Simulation summary

Within HSE06, SrCoRuO₅ (P2₁/c) is found to have a computed least direct gap of 1.80 eV.